When AsTe in Fm-3m (under uniaxial strain of -1% in the [001] direction) is calculated with r²SCAN+D3(BJ), the density of states within about 0.2 eV of the Fermi energy is 0.464 states/eV per atom, the average Fermi velocity is 16.09 10⁵ m/s, the energy relative to the unstrained structure is 1.156 meV atom⁻¹ and the axial stress under uniaxial loading (tensile positive) is -1.513 GPa.
We ran r²SCAN+D3(BJ) on CHN5O3 in Cc and found that its Hill-averaged shear modulus GH is 9.02 GPa, its E_Hill is 22.05 GPa and its Poisson's ratio (Voigt–Reuss–Hill average) is 0.222.
When SnSSe in Pm is calculated with SevenNet-0 (machine-learned potential) (remark: doubtful: it includes the strain energy of another functional's geometry), the heat of formation is -0.35 eV/atom.
When Ag2Cu3PdSn2 in Pm is calculated with PBEsol, the density of states within about 0.2 eV of the Fermi energy is 0.316 states/eV per atom.
When C12H12As2S2 in P-1 (under 3 GPa) is calculated with r²SCAN+D3(BJ), the theoretical electronic band gap is 1.48 eV.
We ran r2SCAN on MgAl2SnO6 in R3 and found that its heat of formation is -2.82 eV/atom.
We ran SevenNet-0 (machine-learned potential) on Ba3Cu6SiGe2 in C2/m and found that its volume is 22.1 A^3/atom.
We ran BLYP on Ni4AuAl3 in P4/mmm and found that its density of states within about 0.2 eV of the Fermi energy is 0.527 states/eV per atom.
When PtPdFe3 in I4mm is calculated with MACE-MPA-0 (machine-learned potential), the volume is 13.6 A^3/atom.
We ran r2SCAN on Rb4In4As3P in P1 (on the lattice of K4In4As3P) and found that its hole conductivity effective mass (directional harmonic mean) is 1.038 m_e.
We ran r²SCAN+D3(BJ) on AuSe2Br6 in P-1 and found that its heat of formation is -0.31 eV/atom.
When AgCNSe in Pnnm (+2.4% biaxial strain in the (010) plane) is calculated with PBEsol, the volume is 22.9 A^3/atom.
We ran HSE06 on 4H-germanium carbide (under uniaxial strain of -4.5% in the [0001] direction) and found that its effective mass of electrons is 0.32 m_e.
When Ba2Ca2Sb2Se in I4/mmm is calculated with MN12-SX, the theoretical electronic band gap is 1.06 eV.
We ran PET-OMat-S (machine-learned potential) on TiCoGe in Pnma and found that its Hill-averaged shear modulus GH is 73.29 GPa, its E_Hill is 190.0 GPa, its Poisson's ratio (Voigt–Reuss–Hill average) is 0.296, its aggregate compressional wave velocity VP is 5.950 km s⁻¹, its transverse sound velocity vt of the polycrystalline aggregate is 3.201 km s⁻¹ and its θD from the mean sound velocity is 442.7 K.
When W2Co2NiRh in C2 is calculated with r²SCAN+SOC, the volume is 12.6 A^3/atom.
When RuCo2AlC in P4/mmm is calculated with PBEsol+DMFT, the largest long-lived d-shell local moment in the paramagnetic state is 0.313 μB, the largest instantaneous d-shell magnetic moment is 1.478 μB and the mass enhancement factor is 1.637.
We ran PET-MAD-S 1.6 (machine-learned potential) on SrAg4 in I4/mmm (remark: without LO-TO splitting) and found that its ω_max(Γ) is 169 cm⁻¹.
We ran r2SCAN on strontium indate (SrIn2O4) in Ama2 (-0.75% isotropic strain within the (001) plane) and found that its effective mass of electrons is 0.33 m_e.
When HfAlNbN3 in P-3m1 (P-3m1 ordering, 33% unlike pairs) is calculated with r2SCAN, the density of states within about 0.4 eV of the Fermi energy is 0.246 states/eV per atom and the energy per atom referenced to the P3m1 atomic arrangement is 18.03 meV atom⁻¹.
When LuCuMgAs2 in P3m1 is calculated with PET-MAD-S 1.6 (machine-learned potential), the heat of formation is -0.92 eV/atom.
We ran LDA on C14H16Cl2N2O6 in P-1 and found that its theoretical min. direct gap is 1.400 eV.
When Pt2Pd5 in C2/m (-2% isotropic strain within the (001) plane) is calculated with r2SCAN, the lattice parameter along the a axis is 8.588 Å, the lattice parameter b is 3.842 Å, the cell parameter along the c axis is 6.378 Å, the crystallographic density Dx is 14.70 g/cm^3, the ⟨dNN⟩ is 2.719 Å and the smallest first-neighbour distance of palladium is 2.718 Å.
We ran r2SCAN on Ir3Fe3Pd in Cmcm and found that its net magnetization is 0.00 Bohr magnetons per atom.